First-principles data

Compound & System & Theory & Remark & Result \\
\hline
Ge on Ga's site with added H near the interface of Al2O3 on cation-terminated In0.5Ga0.5As(001) & 3.6 Å into the In0.5Ga0.5As from interface 1, the upper cation-terminated (001) face of In0.5Ga0.5As against Al2O3 & r2SCAN & one site in one model; one charge is only metastable; the passivant doesn't stay bonded at the defect; includes a wider rearrangement of the stack; the same calculation in HSE06 missed its lab check & +2/+1 trap level above the In$_{0.5}$Ga$_{0.5}$As valence band edge 0.67 eV; +2/0 trap level above the In$_{0.5}$Ga$_{0.5}$As valence band edge 0.33 eV \\
an In vacancy near the interface of pseudomorphic In0.5Ga0.5As on InP(001) & 3.7 Å into the InP from interface 1, at a site bonded to 4 P & r2SCAN & one site in one model; one charge is only metastable; the defect moves or rebonds away from this site; the same calculation in HSE06 missed its lab check & +1/0 trap level above the In$_{0.5}$Ga$_{0.5}$As valence band edge 0.45 eV; +1/-3 trap level above the In$_{0.5}$Ga$_{0.5}$As valence band edge 0.35 eV \\